Calculated properties

According to HSE06 ΔSCF on r²SCAN+rVV10 geometries, an N atom (in C12H30HfN3; bonded to 2 C and Hf; one of 3 alike) of the adsorbed product of the step Si-H* + Hf(NEt2)4 → Si-Hf(NEt2)3* + HNEt2 on Si(100)-(2×1):H with H–Si–Si–H dimers (coverage 0.85 per nm²) (remark: not checked against measurements; the product may have lower forms) has a N 1s binding-energy shift relative to gas-phase Hf(NEt2)4 (N bonded to 2 C and Hf) of 0.03 eV.
According to r²SCAN ΔSCF on r²SCAN+rVV10 geometries, an N atom (bonded to 2 C and Ta, and to Ru of the surface; one of 2 alike) of intact adsorbed Ta(NtBu)(NEt2)3 on clean Ru(0001) (coverage 0.63 per nm²) (remark: not checked against measurements) has a core-level N 1s binding-energy shift (relative to N bonded to 2 C and Ta in gaseous Ta(NtBu)(NEt2)3, after adding the adsorbate-free surface's work function) of 0.27 eV, an initial-state part of the N 1s shift (relative to N bonded to 2 C and Ta in gaseous Ta(NtBu)(NEt2)3, after adding the adsorbate-free surface's work function) of 2.41 eV and a final-state (screening) part of the N 1s shift (relative to N bonded to 2 C and Ta in gaseous Ta(NtBu)(NEt2)3, after adding the adsorbate-free surface's work function) of -2.14 eV.
At the PBEsol ΔSCF on r²SCAN+rVV10 geometries level, an N atom (bonded to 2 C, and to Al of the surface) of intact adsorbed pyridine on hydroxylated (1-102)-oriented α-Al₂O₃ slab with 4.1 singly coordinated and 4.1 bridging OH groups per nm² (coverage 0.82 per nm²) (remark: not checked against measurements) shows a N 1s chemical shift relative to N bonded to 2 C in gas-phase C5H5N of -0.01 eV.
According to HSE06 ΔSCF, an N atom (bonded to 3 Ga at 1.84 to 1.85 Å; 2.2 Å from the defect's centre; 3.5 Å into the GaN from the interface at the N face (000-1) of GaN) at a Ga vacancy (charge -3; 4.2 Å into the GaN from the interface at the N face (000-1) of GaN) in a stack of Al₂O₃ film on the GaN(0001) substrate (remark: atoms' shifts narrowly missed their lab check; one small model of the interface; the glass has partly ordered) has a N 1s core-level shift (CLS) referenced to the same atom in the defect-free cell of -2.58 eV.